Computed values

formula	case	theory	remark	Hf 4f7/2 binding energy shift relative to the substrate peak [eV]
amorphous HfO2 with 6.7 OH per nm²	surface Hf atom (bonded to 6 O, and to O of the adsorbate; 2.3 Å below the adsorbate-free surface's top heavy atom; one of 2 alike) beside intact adsorbed acetone, coverage 0.84 per nm²	PBEsol ΔSCF on r2SCAN+rVV10 geometries	its lab check passed, but had no case like this; one small patch, and a learned potential made the glass; a bond of the surface opens; less sure for a transition metal in a compound	0.35